rev-vdW-DF2 run on monoclinic NbWSe2Te2 [Cm] finished: density of states within about 0.4 eV of the Fermi level = 0.612 states/eV per atom
r²SCAN+rVV10 run on Cu2InBi2Se2O4 [I4/mmm], W substituting for Bi, 1 in 8 finished: density of states within about 0.4 eV of the Fermi level = 0.166 states/eV per atom
HSEsol run on cubic MgPt3 [Pm-3m], neutral platinum vacancy defect (Vac_Pt), 32-site supercell finished: density of states within about 0.4 eV of the Fermi level = 0.605 states/eV per atom
HSE run on cubic Ti3AuC [Pm-3m], substitutional boron impurity at the carbon site (B_C), 1 of 8 replaced finished: density of states within about 0.4 eV of the Fermi level = 0.294 states/eV per atom
r²SCAN run on tetragonal LaCu6Si2 [P4/mmm], substitutional antimony impurity at the silicon site (Sb_Si), x_Sb = 12.5% finished: density of states within about 0.4 eV of the Fermi level = 0.354 states/eV per atom
GGA-PBEsol run on orthorhombic TaNbW2Co12 [Pmm2] finished: density of states within about 0.4 eV of the Fermi level = 0.917 states/eV per atom, largest spin moment on one atom = 0.000 μB
r²SCAN run on trigonal Ca2MgAg3 [P-3m1] finished: density of states within about 0.4 eV of the Fermi level = 0.500 states/eV per atom
GGA-PBEsol run on cubic PtAu7 [Fm-3m] finished: density of states within about 0.4 eV of the Fermi level = 0.288 states/eV per atom
GGA-PBEsol run on tetragonal Pd10ZnCd [P4/mmm] finished: density of states within about 0.4 eV of the Fermi level = 1.210 states/eV per atom, energy of mixing from Pd5Zn and Pd5Cd in the P4/mmm structure = 14.79 meV/atom
HSEsol run on monoclinic HfTiMo2N4 [C2/m] finished: density of states within about 0.4 eV of the Fermi level = 0.303 states/eV per atom
AM05 run on tetragonal MgHfBi [I4/mmm] finished: density of states within about 0.4 eV of the Fermi level = 0.457 states/eV per atom
r²SCAN run on orthorhombic La2Pd4InAl3 [C222] finished: density of states within about 0.4 eV of the Fermi level = 0.625 states/eV per atom
LDA (VWN) run on orthorhombic platinum silicide, substitutional copper impurity at the platinum site (Cu_Pt), x_Cu = 25% finished: density of states within about 0.4 eV of the Fermi level = 0.291 states/eV per atom
GGA-PBEsol run on BaIrNiSi2 [I-4m2], Mn substituting for Ir, 1 in 5 finished: density of states within about 0.4 eV of the Fermi level = 0.521 states/eV per atom
rVV10 run on rhombohedral Na2TcI6 [R-3] finished: density of states within about 0.4 eV of the Fermi level = 0.850 states/eV per atom
vdW-DF-cx run on cubic TaNi5 [F-43m], substitutional iron impurity at the nickel site (Fe_Ni) (16-fold site), 1 of 20 replaced finished: density of states within about 0.4 eV of the Fermi level = 0.939 states/eV per atom, spin polarisation near the Fermi level = -19.80 %, net spin moment of the cell = 3.567 μB, largest spin moment on one atom = 2.539 μB
r²SCAN run on TiWSi [Pnma] finished: density of states within about 0.4 eV of the Fermi level = 0.431 states/eV per atom
r²SCAN run on cubic HfCu4Zn [F-43m] finished: density of states within about 0.4 eV of the Fermi level = 0.266 states/eV per atom
GGA-PBEsol run on hexagonal ZrWN2 [P-6] finished: density of states within about 0.4 eV of the Fermi level = 0.166 states/eV per atom
optB86b-vdW run on MoPd5Ag2 [I4/mmm] finished: density of states within about 0.4 eV of the Fermi level = 0.759 states/eV per atom
r²SCAN+rVV10 run on SrCaCu2P2 [P-3m1], neutral Cu vacancy, 24-atom cell finished: density of states within about 0.4 eV of the Fermi level = 0.163 states/eV per atom
sX-LDA run on trigonal ZrB2 (zirconium diboride) [P-3m1] finished: density of states within about 0.4 eV of the Fermi level = 0.085 states/eV per atom
r²SCAN run on tetragonal W5GeSi9 [I4mm], substitutional titanium impurity at the tungsten site (Ti_W) (site 3 of 5), x_Ti = 10% finished: density of states within about 0.4 eV of the Fermi level = 0.186 states/eV per atom
r²SCAN+rVV10 run on orthorhombic CrIr3 [Pmmn] finished: density of states within about 0.4 eV of the Fermi level = 0.832 states/eV per atom